Task: estimate the PBE0-D3(BJ) on r2SCAN+rVV10 geometries result for the reaction Si-CH3 + HCl → Si-Cl + CH4 of one molecule with one Si-CH3 bond in organosilicate glass (SiCOH) with one methyl group to three Si (modelled as Si30C10O55H30) (at one 1.83 Å bond picked as typical, with the attacked Si bonded to 3 O and 1 C, and the leaving C to 3 H and 1 Si at angles of 110°, 110° and 112° to the bond) (remark: not checked against measurements; the glass is a bond-switching model).
Answer: energy of the pre-reaction complex relative to the gas-phase molecule and the bare glass -0.07 eV

Q: What does PBE0-D3(BJ) on r2SCAN+rVV10 geometries give for the reaction Si-O + HBr → Si-Br + H-O of one molecule with one Si-O bond in porous organosilicate glass (SiCOH) with a CH3:Si ratio of 2:3 (Si₂₇C₁₈O₄₅H₅₄ model) (attack on Si bonded to 3 O and 1 C, cleaving one 1.64 Å bond to O that bridges 2 Si at 128°, site chosen for low TS energy) (remark: not checked against measurements; the glass is a bond-switching model)?
A: The energy of the pre-reaction complex relative to the gas-phase molecule and the bare glass is -0.36 eV.